La2AsTe (space group R-3m, no. 166), +1% biaxial strain in (11-20), no Poisson relaxation | DFT (r2SCAN) | theoretical bandgap energy: 0.00 eV
ZrSn2S4Se2 (space group P3m1), +3% uniaxial strain along [11-20], other dimensions held | DD-RSH-CAM | theoretical E_g^dir: 2.124 eV